Simulation summary

We ran ωB97M-V//ωB97X-D3(BJ) on gaseous Cu(PMe3) (name: (trimethylphosphine)copper) and found that its proportion of Cu 4s character in the vertically ionised molecular orbital is 72 %, its proportion of P 3p character in the vertically ionised molecular orbital is 8 %, its proportion of P 3s character in the vertically ionised molecular orbital is 7 %, its vacated-MO fraction outside the free atoms' occupied AO shells (vertical ionization) is 8 % and its r_rms (ionized orbital, vertical ionization) is 2.1 Å.